Computed values

1. ordered Si0.5Sn0.5 [P63mc]: DFT-PBEsol atomic volume 26.9 A^3/atom
2. Mg4MnCd3S4Te4 [Cm], +1.5% uniaxial strain along [010]: DFT-r2SCAN atomic volume 28.5 A^3/atom